Crystal & Space group & Functional & Electron effective mass [electron masses] \\
\hline
C2 Si1 Zr1 & #186 & GGA-PBEsol & 0.45 \\